Computed values

* Be₂HgS₄Zn [Pm, #6]: r2SCAN CBM effective mass 0.30 m_0
* S₇SeSn₃Zr [Pm, #6], isolated sheet, number of layers: 1: rVV10 (remark: doubtful: the gap is so narrow that the bands may be inverted) CBM effective mass 0.35 m_0